monoclinic HfO2 (P21/c), Tc on Hf's site, charge -1, spin 1, about C1 symmetry, nucleus: Hf with 7 O at 2.04 to 2.25 Å, 3.39 Å from the atom with the most spin by PBEsol on HSE06 geometries => N↑ − N↓ in the atom's Voronoi cell 0.002 electrons
zircon-type ZrSiO<sub>4</sub>, La<sub>Zr</sub>–F<sub>O</sub> pair, charge -1, spin 1/2, about Cs symmetry, nucleus: La with 7 O at 2.31 to 2.48 Å and 1 F at 2.54 Å, part of the defect, 3.78 Å from the atom with the most spin by DD-PBE0 on HSE06 geometries (remark: this charge is never the stable one) => N↑ − N↓ in the atom's Voronoi cell 0.000 electrons
4H-carborundum, Ti<sub>Si</sub>–Cl<sub>C</sub> pair, 4H polytype, charge +2, spin 1/2, on the quasi-cubic site of C and the quasi-cubic site of Si, about Cs symmetry, nucleus: C with 3 Si at 1.83 to 1.88 Å and 1 Ti at 1.96 Å, 1.96 Å from the atom with the most spin by r2SCAN on HSE06 geometries => N↑ − N↓ in the atom's Voronoi cell -0.013 electrons
ordered Hf<sub>0.5</sub>Zr<sub>0.5</sub>O<sub>2</sub> (Pc, monoclinic), V<sub>O</sub>–Al<sub>Zr</sub> pair, polar orthorhombic phase, Hf and Zr in alternate (001) planes, charge 0, spin 1/2, on the O site with 2 Hf and 2 Zr at a mean 2.19 Å, about C1 symmetry, nucleus: Zr with 6 O at 2.04 to 2.24 Å, with the most spin by PBEsol on HSE06 geometries => N↑ − N↓ in the atom's Voronoi cell 0.329 electrons
GaN (gallium mononitride), Sc<sub>Ga</sub>–Mn<sub>Ga</sub> pair, charge +1, spin 3/2, about Cs symmetry, nucleus: Ga with 4 N at 1.93 to 1.98 Å, 3.25 Å from the atom with the most spin, mean of 2 alike by HSE06 => N↑ − N↓ in the atom's Voronoi cell 0.005 electrons, atomic s spin population ρ<sub>s</sub> (PAW sphere) 0.002 electrons, integrated p spin density inside the atomic PAW sphere 0.002 electrons, d-orbital spin population in the atom's PAW sphere 0.002 electrons
α-quartz silicon(IV) oxide (P3<sub>2</sub>21, trigonal), Li<sub>i</sub>–C<sub>O</sub> pair, charge 0, spin 1/2, about C1 symmetry, nucleus: Si with 3 O at 1.61 to 1.62 Å and 1 C at 1.83 Å, 1.83 Å from the atom with the most spin by HSE06 => N↑ − N↓ in the atom's Voronoi cell 0.014 electrons, atomic s spin population ρ<sub>s</sub> (PAW sphere) -0.005 electrons, integrated p spin density inside the atomic PAW sphere -0.005 electrons, d-orbital spin population in the atom's PAW sphere 0.007 electrons
Si (elemental silicon), vanadium at an interstitial site next to a substitutional Au impurity, charge +1, spin 1/2, about C2v symmetry, nucleus: Si with 4 Si at 2.34 to 2.36 Å, 4.81 Å from the atom with the most spin, mean of 2 alike by DD-PBE0 on HSE06 geometries (remark: the ground state is unsure; may be spin-contaminated) => N↑ − N↓ in the atom's Voronoi cell 0.016 electrons
C (Fd-3m), S on C's site next to interstitial C, charge +1, spin 1/2, about C1 symmetry, nucleus: C with 4 C at 1.51 to 1.56 Å, 2.26 Å from the atom with the most spin by r2SCAN on HSE06 geometries => N↑ − N↓ in the atom's Voronoi cell 0.032 electrons
GaP (gallium monophosphide), Si<sub>P</sub> center, charge 0, spin 1/2, about Cs symmetry, nucleus: P with 4 Ga at 2.34 to 2.37 Å, 3.91 Å from the atom with the most spin by r2SCAN on HSE06 geometries (remark: probably depends on the cell's size; sensitive to the k-mesh) => N↑ − N↓ in the atom's Voronoi cell 0.024 electrons
zinc-blende GaAs (F-43m), C on As's site next to a vacancy of As, charge -1, spin 1/2, about C1 symmetry, nucleus: Ga with 3 As at 2.50 to 2.65 Å and 1 Ga at 2.84 Å, 3.51 Å from the atom with the most spin by r2SCAN on HSE06 geometries (remark: this charge is never the stable one) => N↑ − N↓ in the atom's Voronoi cell 0.040 electrons
baddeleyite (zirconium(IV) oxide), N<sub>O</sub>–Hf<sub>Zr</sub> pair, charge 0, spin 1/2, on the O site with 3 Zr at a mean 2.09 Å, about C1 symmetry, nucleus: Hf with 6 O at 2.04 to 2.24 Å and 1 N at 2.11 Å, part of the defect, 2.11 Å from the atom with the most spin by HSE06 (remark: this charge is never the stable one) => N↑ − N↓ in the atom's Voronoi cell -0.002 electrons, atomic s spin population ρ<sub>s</sub> (PAW sphere) -0.001 electrons, d-orbital spin population in the atom's PAW sphere -0.005 electrons
cubic Y2O3 (Ia-3), Al on Y's site next to Ca on Y's site, charge 0, spin 1/2, on the Y site with 6 O at a mean 2.28 Å and the Y site with 6 O at a mean 2.28 Å, about C1 symmetry, nucleus: Y with 6 O at 2.22 to 2.40 Å, 2.22 Å from the atom with the most spin by DD-PBE0 on HSE06 geometries (remark: a lower, rearranged state exists) => N↑ − N↓ in the atom's Voronoi cell -0.014 electrons
HfSiO<sub>4</sub> (hafnium(IV) silicate) (I4<sub>1</sub>/amd, tetragonal), V<sub>O</sub>–La<sub>Hf</sub> pair, charge +2, spin 1/2, about C1 symmetry, nucleus: Si with 4 O at 1.61 to 1.65 Å, 2.88 Å from the atom with the most spin by r2SCAN on HSE06 geometries (remark: the defect's images may have set the spin's place) => N↑ − N↓ in the atom's Voronoi cell -0.004 electrons
hexagonal lanthanum sesquioxide, H<sub>i</sub>–Al<sub>La</sub> pair, charge 0, spin 1/2, about C1 symmetry, nucleus: La with 7 O at 2.33 to 2.92 Å, 3.74 Å from the atom with the most spin by PBEsol on HSE06 geometries (remark: this charge is never the stable one; the cell is far too small for this state) => N↑ − N↓ in the atom's Voronoi cell 0.104 electrons
tetragonal germanium(IV) oxide, Fe<sub>Ge</sub> center, charge +1, spin 3/2, about D2h symmetry, nucleus: Ge with 6 O at 1.87 to 1.97 Å, 3.47 Å from the atom with the most spin, mean of 4 alike by r2SCAN on HSE06 geometries => N↑ − N↓ in the atom's Voronoi cell 0.001 electrons
β-trisilicon tetranitride, Cd<sub>Si</sub> center, charge -1, spin 1/2, about Cs symmetry, nucleus: Si with 4 N at 1.73 to 1.74 Å, 3.3 Å from the atom with the most spin, mean of 2 alike by DD-PBE0 on HSE06 geometries => N↑ − N↓ in the atom's Voronoi cell -0.001 electrons